DFT results

## freestanding HfO2 membrane with (101) faces and 5 cation layers, derived from the tetragonal P42/nmc polymorph, planes indexed in a 3.6 × 3.6 × 5.2 Å lattice, strained by -1.5% along both in-plane axes, bare surfaces
r2SCAN+rVV10 results
remark: the same calculation in HSE06 missed its lab check; the k-mesh can miss a band edge
ionisation energy (from the bulk band edge, mean of both faces): 7.76 eV

## freestanding (110)-oriented Hf0.5Zr0.5O2 thin film 6 cation layers thick, cut from the ferroelectric orthorhombic Pca2_1 phase, bare faces, alternately stacked Hf and Zr planes, polar direction parallel to c
HSE06 on r2SCAN+rVV10 geometries results
remark: not checked against measurements; the k-mesh can miss a band edge
ionisation energy (mean of both faces): 6.55 eV
electron affinity (mean of both faces): 1.42 eV
calculated band gap (counting any surface states): 5.1 eV

## freestanding ZrO2 membrane with (112) faces and 8 cation layers, derived from the tetragonal P42/nmc polymorph, indexed in a 3.6 × 3.6 × 5.2 Å basis, double-sided H2O adsorption, 1 per side per 37 Å² cell
r2SCAN+rVV10 results
remark: the same calculation in HSE06 missed its lab check; it may have no barrier to the lower form; sensitive to the arrangement of H; only metastable; the k-mesh can miss a band edge
ionisation energy (from the bulk band edge, mean of both faces): 7.67 eV

## free-standing wurtzite (P6_3mc) AlN(10-10) slab with 7 cation layers, adsorbate-free
r2SCAN+rVV10 results
remark: the same calculation in HSE06 missed its lab check; the k-mesh can miss a band edge
ionisation energy (from the bulk band edge, mean of both faces): 6.25 eV